Simulation summary

With HSE06, we obtain for tetragonal Ga$_{2}$TeSe$_{4}$ (#87) an electronic permittivity of 8.86, a refractive index of 2.98, a birefringence of 0.511, a reflectance below the gap of 0.247 and an electronic polarisability of 31.2 Å³ per formula unit. With r²SCAN+rVV10, we obtain for trigonal BaCa$_{2}$Se$_{3}$ (#164) (absolute temperature 600 K) a frequency below which heat is carried in 100 nm grains (50%) of 70 cm-1 and a frequency below which heat is carried in 100 nm grains (90%) of 124 cm-1. With r²SCAN and PBEsol+U, we obtain for monoclinic La$_{3}$AlCrS$_{7}$ (#4) a largest shear thickness coupling k2 of 8.8 %, a largest clamped film e31f of 1.11 C/m² and a largest harvesting figure of 5.3 GPa. With r²SCAN, we obtain for orthorhombic HoPtAl (#62) a resistivity at 300 K (a) of 26 μΩ cm, a resistivity at 300 K (b) of 26 μΩ cm and a resistivity at 300 K (c) of 51 μΩ cm. With r²SCAN, we obtain for orthorhombic BaSrAl$_{4}$O$_{8}$ (#44) (absolute temperature 600 K) a cubic forces at classical thermal displacements percent of harmonic of 21, a four phonon percent of heat carrying phonons scattering of 15 and a tunnelling percent of conductivity of 28. With r²SCAN+rVV10 and r²SCAN, we obtain for orthorhombic GaAlSe$_{3}$ (#36) an electron Frohlich coupling of 0.657, an electron polaron binding of 26 meV, an electron polaron mass of 0.45 m_e, a hole Frohlich coupling of 1.28, a hole polaron binding of 51 meV and a mean longitudinal polar phonon of 39 meV. Calculations on electron transport in tetragonal AgBiCr$_{4}$O$_{14}$ (#79) with r²SCAN+SOC (remark: The electrons are so heavy that they may hop rather than move in bands, which the calculation assumes) yield a highest power factor over relaxation time (300 K) of 4.5 ×10¹⁰ W/(m K² s), a highest power factor over relaxation time (600 K) of 5.5 ×10¹⁰ W/(m K² s) and a highest power factor over relaxation time (900 K) of 6.0 ×10¹⁰ W/(m K² s). With HSE06+SOC, we obtain for p-type carriers in monoclinic Si(PO$_{4}$)(OH) (#15) a highest power factor over relaxation time (300 K) of 16 ×10¹⁰ W/(m K² s), a highest power factor over relaxation time (600 K) of 37 ×10¹⁰ W/(m K² s) and a highest power factor over relaxation time (900 K) of 47 ×10¹⁰ W/(m K² s).